First-principles data

Task: estimate the LDA result for HfPtPd$_{2}$ (P4/mmm).
Answer: density of electronic states g(E) within roughly 0.4 eV on either side of the Fermi level 0.354 states/eV per atom

Task: estimate the AM05 result for Y$_{3}$AsSb$_{2}$ (Fmmm).
Answer: density of electronic states g(E) within roughly 0.4 eV on either side of the Fermi level 0.136 states/eV per atom